DFT results

an isolated pair of neutral O and Os atoms, lowest electronic state found, spin-unrestricted by scalar-relativistic Hartree-Fock (remark: unlike r2SCAN's) -> excess of α over β electrons at an interatomic distance of 0.7 Å 2, excess of α over β electrons at an interatomic distance of 1.5 Å 4
bare Cu(111), reacted W(CO)6 (split into C5O5W (on Cu) and CO (on Cu)), coverage 1.14 per nm² by r2SCAN on r2SCAN+rVV10 geometries (remark: other products may be lower) -> post-adsorption work function φ 5.29 eV
oxygen vacancy in amorphous In–Zn–O (In:Zn = 1:3), N = 153 atoms, sample 7, E$_F$ − E$_{CBM}$ = 0, with respect to ½O$_2$ by HISS (remark: a learned potential made the glass; not checked against measurements; corrected for the glass's own relaxation) -> ΔE$_f$(min) + ΔE$_m$(long-range) for charge state +2 3.47 eV
an isolated pair of neutral Tc and Hf atoms, lowest electronic state found, relative to the separate atoms by scalar-relativistic PBE0 (remark: not checked against measurements) -> two-body interaction energy at 0.35 Å separation 10334.8 eV, two-body interaction energy at 0.4 Å separation 7068.6 eV, two-body interaction energy at 0.45 Å separation 4942.6 eV, two-body interaction energy at 0.5 Å separation 3468.0 eV, two-body interaction energy at 0.6 Å separation 1818.7 eV, two-body interaction energy at 0.7 Å separation 1028.4 eV
YPd2Ge (space group Pnma), r2SCAN structure, axes c < b < a by r²SCAN -> ballistic conductance per unit area across the (001) plane 0.179 ×10¹⁵ S/m², ballistic conductance per unit area across the (100) plane 0.225 ×10¹⁵ S/m², ballistic conductance per unit area across the (010) plane 0.297 ×10¹⁵ S/m², ballistic conductance per unit area across the (110) plane 0.252 ×10¹⁵ S/m², ballistic conductance per unit area across the (101) plane 0.200 ×10¹⁵ S/m², ballistic conductance per unit area across the (011) plane 0.228 ×10¹⁵ S/m²
oxygen vacancy in 4:1:1 amorphous In-Ga-Zn oxide (In:Ga:Zn cation ratio), independent structural model 4 with 174 atoms by HSE06 (relaxed in HSE06) (remark: a learned potential made the glass; not checked against measurements; corrected for the glass's own relaxation) -> migration energy for long-range transport measured from the global-minimum site, charge state +2 1.60 eV
NiAl (space group Pm$\bar{3}$m), pair of off-center substitutional C atoms on Ni sites, CsCl structure, supercell with 108 sites, pair separation 1.39 Å, site-to-site distance 2.86 Å, 2 common host neighbours, one C with 1 Ni and 4 Al neighbours, the second with 4 Al by PBEsol on rescaled r2SCAN geometries (remark: not checked against measurements; the lone C has another site of nearly the same energy; may include binding to the vacancy beside C) -> binding energy (positive for attraction) 1.502 eV
gas-phase reaction Ru(CO)5 → Ru(CO)4 + CO by a collision-limit estimate on ωB97M-V//PBE0-D3(BJ) with Lindemann falloff (remark: not checked against measurements) -> log10 of the upper-bound first-order rate constant (s⁻¹) at 300 °C under 100 Pa of N$_2$ 5.0